DFT results

## kesterite Cu2GeTe4Zn, -1.5% biaxial strain in the (001) plane
LDA results
cell volume per atom: 26 A^3/atom